Simulation summary

Ba$_{2}$TaNbO$_{7}$ [Cm, #8] | MACE-MPA-0+D3(BJ) (machine-learned potential) | shear modulus (Hill average) 18.09 GPa | Young's modulus (Hill average) 48.57 GPa | highest zone-centre vibration of the computed cell 866.8 cm⁻¹ | Poisson's ratio (Hill average) 0.343 | longitudinal speed of sound in a polycrystal 3.958 km/s | transverse speed of sound in a polycrystal 1.937 km/s
KRbAl2S4 [Pm] | DFT-LDA | highest zone-centre vibration of the computed cell 540.8 cm⁻¹
CsVTeSe$_{2}$ [P-1, #2] | r2SCAN meta-GGA | highest zone-centre vibration of the computed cell 359.2 cm⁻¹
SnGe [R-3m, #166], under biaxial strain of -1% in the (0001) plane | GAM | density of states within about 0.2 eV of the Fermi level 0.191 states/eV per atom | mean Fermi velocity 5.009 10⁵ m/s | energy relative to the unstrained cell 1.580 meV/atom | mean in-plane stress, positive in tension -0.817 GPa